First-principles data

With r²SCAN, we obtain for substitutional Ti on the Ga site at the Ga core of a Lomer dislocation in GaAs (gallium arsenide) [#216] (Burgers vector 1/2⟨110⟩, line along ⟨110⟩, glide plane (001), core structure: 5/7 ring, one defect per 16.0 Å of line) (remark: this method missed its lab check in Si; may be much too strong, as the cell's other dislocations add to the shear; the crystal between the cell's cores is strongly sheared) a binding energy to the dislocation (positive if they attract, Fermi level 0.24 eV above the valence band) of 0.68 eV and a binding energy to the dislocation (positive if they attract, Fermi level 0.37 eV above the valence band) of 0.68 eV.

With r²SCAN, we obtain for interstitial Be atom at an edge-type threading dislocation (a-type) in GaN (gallium nitride) [#186] (Burgers vector 1/3⟨11-20⟩, line along [0001], glide plane (1-100), core structure: 5/7 ring, one defect per 10.4 Å of line) (remark: this method missed its lab check in Si) a binding energy to the dislocation (positive if they attract, Fermi level 51% of the way up the gap, charge 0 at the core and +2 in the bulk) of 4.18 eV.

Calculations on substitutional Ni on the Ge site at the 90° Shockley partial dislocation in Ge (germanium) [#227] (Burgers vector 1/6⟨112⟩, line along ⟨110⟩, glide plane (111), core structure: glide set, with the single-period reconstruction, one defect per 16.1 Å of line) with HSE06 on r²SCAN geometries (remark: the same calculation in r2SCAN missed its lab check in Si; the clean core has a lower form, which was corrected for; an electronic state is unsure) yield a binding energy to the dislocation (positive if they attract, charge -1) of 1.29 eV and a binding energy to the dislocation (positive if they attract, charge 0) of 1.38 eV.

Calculations on B interstitial at the Si-core 90° basal Shockley partial dislocation in SiC (silicon carbide) [#186] (4H polytype, Burgers vector 1/3⟨1-100⟩, line along ⟨11-20⟩, glide plane (0001), core structure: glide set, with the single-period reconstruction, one defect per 12.3 Å of line) with HSE06 on r²SCAN geometries (remark: the same calculation in r2SCAN missed its lab check in Si) yield a binding energy to the dislocation (positive if they attract, charge +1) of 2.95 eV and a binding energy to the dislocation (positive if they attract, charge -1) of 4.69 eV.

Calculations on Fe_In substitutional defect at a 30° Shockley partial with P core in InP (indium phosphide) [#216] (Burgers vector 1/6⟨112⟩, line along ⟨110⟩, glide plane (111), core structure: glide set, with its core atoms paired along the line, one defect per 16.7 Å of line) with r²SCAN (remark: this method missed its lab check in Si; includes the potential of a charged line, which depends on the cell) yield a binding energy to the dislocation (positive if they attract, Fermi level 0.49 eV above the valence band) of 0.17 eV and a binding energy to the dislocation (positive if they attract, Fermi level 0.99 eV above the valence band) of 0.31 eV.

With GGA-PBEsol, we obtain for Co_Au at the 60° 1/2⟨110⟩ dislocation in Au (gold) [#225] (Burgers vector 1/2⟨110⟩, line along ⟨110⟩, glide plane (111), one defect per 8.7 Å of line) (remark: the same calculation in r2SCAN missed its lab check in other metals) a binding energy to the dislocation (positive if they attract) of 0.10 eV.

With r²SCAN on PBEsol geometries, we obtain for Nb on Cu's site at the 1/2⟨110⟩ 60° dislocation in Cu [Fm-3m] (Burgers vector 1/2⟨110⟩, line along ⟨110⟩, glide plane (111), one defect per 7.6 Å of line) (remark: this method missed its lab check) a binding energy to the dislocation (positive if they attract) of 0.31 eV.

Calculations on Ge_As substitutional defect at a 30° Shockley partial with B core in BAs (boron arsenide) [#216] (Burgers vector 1/6⟨112⟩, line along ⟨110⟩, glide plane (111), core structure: glide set, with its core atoms paired along the line, one defect per 13.5 Å of line) with HSE06 on r²SCAN geometries (remark: the same calculation in r2SCAN missed its lab check in Si; includes the potential of a charged line, which depends on the cell) yield a binding energy to the dislocation (positive if they attract, Fermi level 0.12 eV above the valence band) of 0.11 eV and a binding energy to the dislocation (positive if they attract, Fermi level 1.16 eV above the valence band) of -0.04 eV.

Calculations on Fe_Nb at the 1/2⟨111⟩ edge dislocation in Nb (niobium) [#229] (Burgers vector 1/2⟨111⟩, line along ⟨112⟩, glide plane (110), one defect per 8.0 Å of line) with RPBE on PBEsol geometries (remark: the same calculation in r2SCAN missed its lab check in other metals) yield a binding energy to the dislocation (positive if they attract) of 0.62 eV.

Calculations on Fe on Zr's site at the prismatic ⟨a⟩ edge dislocation in Zr [P63/mmc] (Burgers vector 1/3⟨11-20⟩, line along [0001], glide plane (1-100), one defect per 10.2 Å of line) with GGA-PBEsol (remark: the same calculation in r2SCAN missed its lab check in other metals) yield a binding energy to the dislocation (positive if they attract) of 1.24 eV.

Calculations on N on P's site at the P core of the 30° Shockley partial in BP [F-43m] (Burgers vector 1/6⟨112⟩, line along ⟨110⟩, glide plane (111), core structure: glide set, with its core atoms paired along the line, one defect per 12.8 Å of line) with r²SCAN (remark: this method missed its lab check in Si; includes the potential of a charged line, which depends on the cell) yield a binding energy to the dislocation (positive if they attract, Fermi level 0.15 eV above the valence band) of 0.73 eV and a binding energy to the dislocation (positive if they attract, Fermi level 1.15 eV above the valence band) of 1.90 eV.

With dielectric-dependent r²SCAN hybrid on r²SCAN geometries, we obtain for Cr_i at the Frank partial (vacancy type) in Si (silicon) [#227] (Burgers vector 1/3⟨111⟩, line along ⟨110⟩, fault plane (111), core structure: 5/7 ring, with every atom fourfold, one defect per 15.4 Å of line) (remark: the same calculation in r2SCAN missed its lab check) a binding energy to the dislocation (positive if they attract, charge +1) of 0.51 eV.

With r²SCAN, we obtain for C on Sb's site at the Sb core of the 90° Shockley partial in GaSb [F-43m] (Burgers vector 1/6⟨112⟩, line along ⟨110⟩, glide plane (111), core structure: glide set, with the double-period reconstruction, one defect per 17.3 Å of line) (remark: this method missed its lab check in Si; includes the potential of a charged line, which depends on the cell) a binding energy to the dislocation (positive if they attract, Fermi level 0.07 eV above the valence band) of 0.93 eV and a binding energy to the dislocation (positive if they attract, Fermi level 0.35 eV above the valence band) of 0.93 eV.

With RPBE on PBEsol geometries, we obtain for Ir replacing Mo at a ⟨100⟩ dislocation of edge character in Mo (molybdenum) [#229] (Burgers vector ⟨100⟩, line along ⟨011⟩, glide plane (011), one defect per 8.9 Å of line) (remark: the same calculation in r2SCAN missed its lab check in other metals) a binding energy to the dislocation (positive if they attract) of 1.37 eV.

Calculations on Zn interstitial at the Sb-core 30° Shockley partial dislocation in AlSb (aluminum antimonide) [#216] (Burgers vector 1/6⟨112⟩, line along ⟨110⟩, glide plane (111), core structure: glide set, with its core atoms paired along the line, one defect per 17.5 Å of line) with dielectric-dependent r²SCAN hybrid on r²SCAN geometries (remark: the same calculation in r2SCAN missed its lab check in Si) yield a binding energy to the dislocation (positive if they attract, charge 0) of 1.54 eV.

With HSE06 on r²SCAN geometries, we obtain for Cd on Zn's site at the threading edge (a-type) dislocation in ZnO [P63mc] (Burgers vector 1/3⟨11-20⟩, line along [0001], glide plane (1-100), core structure: 8 ring, one defect per 10.4 Å of line) (remark: the same calculation in r2SCAN missed its lab check in Si) a binding energy to the dislocation (positive if they attract, Fermi level 0.21 eV above the valence band) of 0.89 eV and a binding energy to the dislocation (positive if they attract, Fermi level 2.45 eV above the valence band) of 0.89 eV.

With HSE06 on r²SCAN geometries, we obtain for interstitial Na atom at the Te-core interstitial Frank partial in CdTe (cadmium telluride) [#216] (Burgers vector 1/3⟨111⟩, line along ⟨110⟩, fault plane (111), lowest core structure found, one defect per 18.5 Å of line) (remark: the same calculation in r2SCAN missed its lab check in Si; the clean core has a lower form, which was corrected for; includes the potential of a charged line, which depends on the cell) a binding energy to the dislocation (positive if they attract, charge +1) of 0.92 eV.